Simulation summary

PET-MAD-S 1.6 (machine-learned potential) predicts that Al6AsSb5 (Cm) has a formation energy of -0.3 eV per atom.